Computed values

DFT-LDA gives a two-dimensional crystal of Nb3WTe6S2 (remark: doubtful: it includes the strain energy of another functional's geometry) an E_mix (reference: W2Te3S and Nb2Te3S sheets of the same type) of -2.381 meV atom⁻¹.